{"formula": "amorphous In-Ga-Zn-O (In:Ga:Zn = 4:2:3)", "case": "O atom (bonded to 3 In; 3.12 Å from the defect) at interstitial H (charge -1; as H on metal; nearest metals In at 1.8 Å, In at 2.0 Å, Ga at 2.8 Å, Zn at 3.3 Å and Zn at 3.4 Å)", "xc": "r2SCAN", "remark": "such values missed their lab check; a learned potential made the glass; usually not the lowest form at this charge; includes a lasting rearrangement of the glass", "¹⁷O quadrupolar coupling constant C_Q [MHz]": -3.27, "ηQ": 0.86}
{"formula": "gas-phase dissociative ionization e⁻ + Sb2 → Sb⁺ + Sb + 2 e⁻", "case": "parent molecule: diantimony", "xc": "PBE0-D3(BJ)//ωB97X-D3(BJ)", "remark": "not checked against measurements; an atom's spin-orbit lowering may be too small", "0 K thermochemical threshold energy [eV]": 11.49}
{"formula": "model 2 of the a-SiO2/a-InGaZnO4 interface with a nearby O vacancy and added S", "case": "a-InGaZnO4 side of interface 1, d = 2.3 Å", "xc": "HISS", "remark": "one site in one model; includes a wider rearrangement of the stack; not checked against measurements", "energy required to remove the S atom to a free neutral atom at fixed defect charge 0 [eV]": 4.69}
{"formula": "SiC", "sg": "F-43m", "case": "N on C's site at the intrinsic stacking fault on (111), charge +1, relative to its site in the bulk on the polar fault's lower-energy side", "xc": "HSE06 on r2SCAN geometries (VASP)", "remark": "not checked against measurements; uncertain by about 0.01 eV from the potential step across the fault", "relative energy of the site in a hexagonally stacked layer 0.3 Å from the fault centre towards the anion-terminated face [eV]": 0.177, "site energy ΔE in a hexagonal (h) stacking environment, 2.2 Å from the centre of the planar defect towards the cation-terminated face [eV]": 0.034, "site energy at 4.7 Å from the fault center toward the cation face (cubic stacking) [eV]": -0.002}
{"formula": "clean Pt(111) surface", "case": "reaction [C5H14NSi]* + HfCl4 → Cl* + [C5H14NSi]HfCl3* at a full inhibitor layer of (dimethylamino)trimethylsilane (bound by SiMe3(NMe2) → SiC5H14N* + ½ H2; 1.8 per nm²), 1.67 nm² supercell", "xc": "optB88-vdW//r2SCAN+rVV10", "remark": "not checked against measurements", "energy change of reaction from isolated reactants to adsorbed products [eV]": -0.73}
{"formula": "glassy InGaZnO4", "case": "O atom (bonded to 3 In and 1 Zn; 2.52 Å from the defect) at interstitial H (charge -1; as H on metal; nearest metals In at 1.8 Å, In at 2.0 Å, Ga at 2.7 Å, Zn at 2.7 Å and Zn at 3.0 Å)", "xc": "HSE06 on r2SCAN geometries", "remark": "such values missed their lab check; a learned potential made the glass; usually not the lowest form at this charge; includes a lasting rearrangement of the glass", "¹⁷O quadrupolar coupling constant C_Q [MHz]": -2.61}
{"formula": "gaseous Mg(NH2)2", "case": "name: diamidomagnesium", "xc": "binary-encounter-Bethe (BEB) theory on Hartree-Fock orbitals with an ωB97M-V threshold", "remark": "not checked against measurements", "electron-impact total ionization cross section (TICS) at 10 eV [Å²]": 0.404, "electron-impact total ionization cross section (TICS) at 12 eV [Å²]": 1.07, "electron-impact total ionization cross section (TICS) at 15 eV [Å²]": 2.14, "electron-impact total ionization cross section (TICS) at 20 eV [Å²]": 4.04, "electron-impact total ionization cross section (TICS) at 30 eV [Å²]": 6.44, "electron-impact total ionization cross section (TICS) at 50 eV [Å²]": 8.27}
{"formula": "α-cristobalite SiO2(101) terminated by 4.9 non-geminal single silanol groups per nm²", "case": "reaction O-H* + Ir(EtCp)(cod) → O-Ir(cod)* + EtCpH (first ligand exchange; cod = 1,5-cyclooctadiene), 1.63 nm² surface cell", "xc": "r2SCAN+rVV10", "remark": "this method missed its lab check on barriers; the saddle may be that of another motion", "activation barrier relative to the adsorbed state [eV]": 1.41, "TS energy vs. separated reactants [eV]": 0.47, "Eb,rev referenced to the adsorbed products [eV]": 0.54, "overall barrier height, largest energy difference between any state and a later, higher one, counting desorption [eV]": 2.45}
{"formula": "Si(100) (2×1) reconstructed surface with every dimer atom capped by one H", "case": "reaction Si-H* + Mo(MeCp)(CO)2(NO) → Si-Mo(CO)2(NO)* + MeCpH (Mo(MeCp)(CO)2(NO) = dicarbonyl(methylcyclopentadienyl)(nitrosyl)molybdenum), 1.18 nm² surface unit cell, gas-phase pressure of 10 Pa", "xc": "transition-state theory on HSE06-D3(BJ)//r2SCAN+rVV10", "remark": "r2SCAN+rVV10 missed its lab check on sticking probabilities; with estimated vibrations", "lg(r_net / s⁻¹) per site, competing pathways excluded, T = 150 °C": -18.2, "lg(r_net / s⁻¹) per site, competing pathways excluded, T = 250 °C": -15.0, "lg(r_net / s⁻¹) per site, competing pathways excluded, T = 350 °C": -12.7, "lg(r_net / s⁻¹) per site, competing pathways excluded, T = 450 °C": -11.1}
{"formula": "MoO(CH3)F3* → MoOF3* + CH3* on Mo(110)", "xc": "harmonic transition-state theory on rev-vdW-DF2", "remark": "this method missed its lab check on barriers", "lg(k_fwd/s⁻¹) at 200 °C": 10.7, "lg(k_fwd/s⁻¹) at 300 °C": 11.2, "lg(k_fwd/s⁻¹) at 400 °C": 11.5, "log10 of the site-normalized backward rate constant in s⁻¹ at unit coverages, 300 °C": 4.3}
{"formula": "Al2O3/SiO2 on Si(001)", "case": "Si atom (bonded to 1 H at 1.48 Å and 3 Si at 2.35 to 2.38 Å; 0.6 Å into the Si from the Si/SiO2 interface at the channel's lower face) in a stack", "xc": "r2SCAN ΔSCF on HSE06 geometries", "remark": "atoms' shifts narrowly missed their lab check; one small model of the interface; the frozen core made Si's shifts 12% too large in test molecules", "Si 2p core-level shift with respect to the mean binding energy in the silicon interior [eV]": -0.03}
{"formula": "the product complex of the gas-phase reaction Hf(CH3O)3Cp + SiF(OH)(OSiH3)2 → Hf(OSiF(OSiH3)2)(CH3O)2Cp + CH3OH", "case": "singlet; second reactant: a molecular model of a silanol beside a fluoride; surface modeled: silica", "xc": "PW6B95-D3(BJ)//ωB97X-D3(BJ)", "remark": "not checked against measurements", "H_rel (298 K, separated reactants as zero) [kJ/mol]": -90.9}
{"formula": "bare m-HfO2(-111) surface", "case": "O atom (bonded to C, and to Hf of the surface; accepting an H bond from O) of intact adsorbed acetylacetone (enol), coverage = 0.76/nm2", "xc": "r2SCAN ΔSCF on r2SCAN+rVV10 geometries", "remark": "its lab check passed, but had no case like this; at best metastable, as a reacted form is lower", "oxygen 1s ionisation energy referred to the adsorbate-free surface's vacuum level after calibration against a single measured line [eV]": 536.63, "ΔEB(O 1s) relative to the substrate line [eV]": 1.15, "O 1s BE shift from the substrate line (initial-state part only) [eV]": 0.37, "final-state component of the O 1s CLS (referenced to the substrate line) [eV]": 0.78}
{"formula": "gas-phase reaction SiH3(OtBu) → SiH3(OH) + Me2C=CH2", "xc": "r2SCAN-D4//PBE0-D3(BJ)", "remark": "not checked against measurements", "Δ‡H at 298 K (one step) [kJ/mol]": 207.0}
{"formula": "gas-phase protolysis Pt(MeCp)(CH3)3 + HN(CH3)2 → Pt(N(CH3)2)(MeCp)(CH3)2 + CH4", "xc": "ωB97M-V//ωB97X-D3(BJ)", "remark": "this method missed its lab check on transition metals' reaction enthalpies", "enthalpy change from reactants to products at 298 K [kJ/mol]": 19.7, "Gibbs free energy of the products relative to the reactants at 100 °C and 1 bar [kJ/mol]": 41.4, "Gibbs free energy of the products relative to the reactants at 200 °C and 1 bar [kJ/mol]": 46.4, "Gibbs free energy of the products relative to the reactants at 300 °C and 1 bar [kJ/mol]": 51.3, "Gibbs free energy of the products relative to the reactants at 400 °C and 1 bar [kJ/mol]": 56.1}
{"formula": "elementary step Al(N(CH3)2)2(Me-amd)* → Al(N(CH3)2)2* + Me-amd* on the mixed Al/Rh termination of RhAl(110)", "case": "Me-amd: N,N'-dimethylacetamidinate", "xc": "r2SCAN+rVV10//rev-vdW-DF2", "remark": "this method puts whole depositions too far uphill", "reaction energy for separately adsorbed reactants and products [eV]": -0.03}
{"formula": "SiH3OC(CH3)(CHC(CH3)(O))(a) → SiH2OC(CH3)(CHC(CH3)(O))(a) + H(a) on CoSi (100) with Co/Si termination", "xc": "r2SCAN+rVV10//rev-vdW-DF2", "remark": "the same calculation in rev-vdW-DF2 missed its lab check; a lower, chelated state may have been missed; it probably has a faster way to split; the slab's lower magnetic state isn't used", "barrier height from the adsorbed reactant to the transition state [eV]": 0.22}
{"formula": "orthorhombic (Pca2_1) Hf0.5Zr0.5O2(001) ferroelectric capacitor with V-terminated VN(111) electrodes at zero bias", "case": "film thickness 8 cation planes, ordered cation arrangement, misfit strain taken up by rock-salt VN, sharp interfaces, no domain walls, P measured from cubic fluorite", "xc": "r2SCAN+rVV10", "remark": "not checked against measurements", "out-of-plane polarization Pz of the film's central structure, evaluated at zero field with cubic fluorite as the reference [μC/cm²]": 58.9, "electric displacement field (D) at the film midplane [μC/cm²]": 59.8, "εzz at the film center (relative to bulk at the same in-plane lattice) [%]": -0.3, "mean cation–anion relative polar displacement along the plane normal in the bulk [Å]": 0.29}
{"formula": "bixbyite In2O3", "case": "pair made of Ge incorporated on the In sublattice and N incorporated on the O sublattice, charge 0, on the In site with 6 O at 2.18 Å, atom: Ge with 1 N at 1.92 Å and 5 O at 1.98 to 2.01 Å, part of the defect", "xc": "HSE06 ΔSCF on r2SCAN geometries", "remark": "such values missed their lab check", "ΔEB(Ge 2p) relative to Ge_In (q = +1) [eV]": -0.72}
{"formula": "orthorhombic Hf0.5Zr0.5O2 between W(001) electrodes with 6.0 more O per nm²", "case": "Zr atom (bonded to 6 O at 2.02 to 2.16 Å; 3.4 Å from the defect's centre; 3.0 Å into the orthorhombic Hf0.5Zr0.5O2 from the electrode's outer plane that the polarization points towards) at Cl on O's site (1.5 Å into the orthorhombic Hf0.5Zr0.5O2 from the electrode's outer plane that the polarization points towards) in a stack", "xc": "PBEsol ΔSCF on r2SCAN geometries", "remark": "atoms' shifts narrowly missed their lab check; one small model of the interface; the stack has a lower, rebuilt form; includes a wider rearrangement of the stack; without the defect, a final state screened by an electron from the metal, up to 1 eV under the poorly screened one; a final state screened by an electron from the metal, up to 1 eV under the poorly screened one", "Zr 3d core-level shift relative to the same atom in the defect-free structure [eV]": 0.21, "initial-state term of ΔEB(Zr 3d) relative to the same atom in the defect-free model [eV]": 0.10, "core-hole screening contribution to the Zr 3d shift with respect to the same atom in the absence of the defect [eV]": 0.11}
{"formula": "GeSi3", "sg": "P-4m2", "case": "interstitial Ta, an ordered alloy", "xc": "DD-RSH-CAM", "nearest-neighbor Ta-Si distance (charge state +2) [Å]": 2.49, "nearest-neighbor Ta-Si distance (charge state +1) [Å]": 2.46, "nearest-neighbor Ta-Si distance (charge state 0) [Å]": 2.45}
{"formula": "TiTaN2", "sg": "I41/amd", "case": "Cu migration by the interstitial mechanism, an ordered alloy", "xc": "r2SCAN", "Bader charge on Cu at the saddle point [e]": 0.38, "magnetic moment of Cu at the transition state [μB]": 0.0, "V_rel (saddle point) [Å3]": 19.1, "minimum Cu-N distance at the transition state [Å]": 1.80, "minimum Cu-Ti distance at the transition state [Å]": 2.11, "minimum Cu-Ta distance at the transition state [Å]": 2.24}
{"formula": "thermal atomic layer deposition of Ru on Ru(0001) from Ru(CH2CHCHCH2)(CO)3 and O2, with Ru(CH2CHCHCH2)(CO)3 dosed first", "case": "doses: 10 Pa for 2 s then 100 Pa for 10 s, with 5 s purges", "xc": "a mean-field microkinetic model on optB88-vdW//rev-vdW-DF2 (worse than guessing on published processes)", "remark": "this model missed its lab check; the precursor already loosens a ligand as it lands; the model has no sink for the precursor's carbon, so any that stays limits growth; self-limited growth", "net number of Ru atoms deposited per unit area per cycle at 300 °C [atoms/nm²]": 4.0, "net number of Ru atoms deposited per unit area per cycle at 400 °C [atoms/nm²]": 4.5}
{"formula": "free-standing 1T-HfS2 monolayer with Re at the Hf site", "xc": "rev-vdW-DF2", "remark": "a lower bound, as the guest's own compounds aren't counted; not checked against measurements", "formation energy of the neutral defect (Hf-rich, Re from hcp Re) [eV]": 4.77, "formation energy of the neutral defect (S-rich, Re from hcp Re) [eV]": 0.06}
{"formula": "sinoite (Si2N2O)", "case": "N antisite on the O site, charge +1, spin 1, about Cs symmetry, nucleus: Si with 1 O at 1.62 Å and 3 N at 1.71 to 1.74 Å, 3.57 Å from the atom with the most spin, mean of 2 alike", "xc": "HSE06", "remark": "HSE06, which gave the structure, may spread the hole too far", "local spin population from Voronoi analysis [electrons]": 0.000, "Np↑ − Np↓ in the atom's PAW sphere [electrons]": -0.001}
{"formula": "zinc-blende AlP", "sg": "No. 216", "case": "Ti in an interstitial position", "xc": "HSE06", "remark": "a lower state may be missing; a charge may not be stable; a further charge may be stable; this method missed its lab check", "highest thermodynamically stable charge state [e]": 3}
{"formula": "HfZrO4", "sg": "Pc", "case": "vacancy of O, polar orthorhombic phase, Hf and Zr in alternate (001) planes, charge 0, on the O site with 2 Hf at 2.12 to 2.24 Å and 2 Zr at 2.15 to 2.26 Å", "xc": "r2SCAN", "remark": "the vacancy's electrons may be shared out unevenly", "O Bader charge (mean of 2 atoms, 2.6 Å from defect centre) [e]": -1.35, "O Bader charge (mean of 2 atoms, 2.8 Å from defect centre) [e]": -1.33, "atoms-in-molecules (AIM) charge of one oxygen atom 3.2 Å from the defect's center [e]": -1.32, "atoms-in-molecules (AIM) charge of one oxygen atom 3.4 Å from the defect's center [e]": -1.32, "atoms-in-molecules (AIM) charge of one oxygen atom 3.5 Å from the defect's center [e]": -1.34, "O Bader charge (mean of 2 atoms, 3.6 Å from defect centre) [e]": -1.33}
{"formula": "wurtzite Al0.75Sc0.25N doped with 25% Ga on the cation sites", "case": "zero stress, one Al24Sc12Ga12N48 special quasirandom structure (SQS)", "xc": "HSE06", "remark": "the same calculation in r2SCAN+rVV10 missed its lab check", "optical dielectric constant normal to the c-axis": 4.83, "high-frequency dielectric constant parallel to the c axis": 5.00}
{"formula": "product adduct in the gas-phase ligand-exchange reaction of PtF6 with AlH(CH3)2 to give PtHF5 and Al(CH3)2F", "case": "on the triplet surface", "xc": "ωB97X-D3(BJ)", "Pt–F distance (bond broken in the reaction) [Å]": 3.97, "MBO of the Pt–F bond that breaks in the reaction": 0.00, "Al–H distance (bond broken in the reaction) [Å]": 3.08, "MBO of the Al–H bond that breaks in the reaction": 0.00, "platinum–hydrogen distance for the bond that the reaction forms [Å]": 1.54, "Mayer bond order of the Pt–H bond formed in the reaction": 0.89}
{"formula": "Cl atom loss from gaseous WCl2(NH2) to form WCl(NH2)", "xc": "ωB97M-V//ωB97X-D3(BJ)", "remark": "not checked against measurements; a ground state's spin is unsure", "D_0 [eV]": 4.65}
{"formula": "gaseous Ti(OMe)2", "case": "name: dimethoxotitanium", "xc": "binary-encounter-Bethe (BEB) theory on Hartree-Fock orbitals with an ωB97M-V threshold", "remark": "not checked against measurements; Hartree-Fock's electronic state may differ from DFT's", "electron-impact total ionization cross section (TICS) at 8 eV [Å²]": 0.216, "electron-impact total ionization cross section (TICS) at 10 eV [Å²]": 0.495, "electron-impact total ionization cross section (TICS) at 12 eV [Å²]": 0.841, "electron-impact total ionization cross section (TICS) at 15 eV [Å²]": 2.01, "electron-impact total ionization cross section (TICS) at 20 eV [Å²]": 4.40, "electron-impact total ionization cross section (TICS) at 30 eV [Å²]": 8.12}
{"formula": "hexagonal Zr4Al3", "sg": "No. 191", "xc": "r2SCAN", "remark": "not checked against measurements", "total Fermi surface area, summed over both spins [Å⁻²]": 17.7, "Fermi velocity averaged over the Fermi surface [×10⁵ m/s]": 5.46, "g(EF), electronic density of states per atom at the Fermi level [states/(eV atom)]": 0.451}